We ran r2SCAN+rVV10 on the reaction Ge2H6 → GeH2(GeH3)* + H* on clean p(2×2)-reconstructed Si<sub>0.5</sub>Ge<sub>0.5</sub>(100) surface with asymmetric dimers (simulation cell cross-section 1.22 nm²) (remark: one random arrangement of the alloy) and found that its length of the new Ge-Ge bond in the product is 2.43 Å and its length of the new H-Si bond in the product is 1.50 Å.

When the reaction GeH4(g) → GeH3* + H* (dissociative adsorption) at two bonded surface atoms (bare Ge and bare Ge) on H-terminated Ge(110) except at the reaction site (periodic surface cell, 1.36 nm²) is calculated with r2SCAN+rVV10, the product-state bond length of the newly formed Ge–Ge bond is 2.43 Å and the H-Ge bond length of the newly formed bond in the product is 1.54 Å.